crystal, space group, case, method, remark, result
La2Rh3Ge, P63/mmc, "Sb substituting for Ge, 1 in 6", r2SCAN, -, substitution energy -0.18 eV
CuBSSe(0 1 0) surface, Cc, 7.2 Å slab, HSE06, -, theoretical lowest direct band-gap energy E_dir 2.320 eV
LaZnAl, Pnma, -, HSE06, -, theoretical electronic band gap 0.00 eV
Ta2RuFe3, P63/mmc, -, PBEsol+DMFT, -, largest screened d-shell local moment in the paramagnetic phase 0.712 μB; largest instantaneous d-shell magnetic moment 1.974 μB; QP mass enhancement 1.734
Hf3FeRh2(1 1 0) surface, P4/mmm, 8.8 Å slab, PBEsol, -, specific surface energy 1.86 J m-2
H2CuFe2As2O10, P-1, "neutral O vacancy (next to 1 As and 1 Fe), 34-atom cell", r2SCAN, not the ground state, mean outward relaxation of the nearest neighbours around the defect 0.002 Å; maximum host-atom displacement 0.216 Å
MgAl2GeN4, I-42m, -, HSE06, -, theoretical electronic band gap 4.71 eV
CaRhSn2, Cmcm, "(001) surface, 7.5 Å film", LDA, doubtful: it includes the strain energy of another functional's geometry, specific surface energy 1.20 J m-2
Zr4WGe3, I4/mcm, -, r2SCAN, -, density of electronic states g(E) within roughly 0.4 eV on either side of the Fermi level 0.528 states/eV per atom; isotropic shear modulus μ (Hill approximation) 78.68 GPa; VRH-averaged elastic modulus E 201.5 GPa; second-order elastic constant C11 288.1 GPa; second-order elastic constant C12 112.4 GPa; second-order elastic constant C13 71.44 GPa
NaCu3ZrSe2S2, Cmm2, -, WC, doubtful: it includes the strain energy of another functional's geometry, enthalpy of formation -0.73 eV atom⁻¹
Ag2ZnSiO4, I-4, "B substituting for Si, 1 in 4", mBEEF, -, theoretical max. energy gap near EF 0.966 eV; theoretical HOMO-LUMO gap 0.000 eV
La3Pd, -, "(100)-oriented film, with a thickness of about 7 Å", LDA, -, WF 3.16 eV
W3Mo2Ni, Amm2, -, EAM (force field), -, frequency of the lowest Γ-point optical mode (negative values denote imaginary frequencies) 113.3 cm-1
Al4N3P(11-20) surface, P3m1, 6.5 Å slab, r2SCAN, -, electron affinity 3.13 eV
NpAs(0 0 1) surface, Fm-3m, 5.7 Å slab, PBEsol+SOC, -, WF 4.15 eV
YTi2Co2(1 0 0) surface, I4/mmm, 16.4 Å slab, BEEF-vdW, doubtful: it includes the strain energy of another functional's geometry, specific surface energy 1.89 J m-2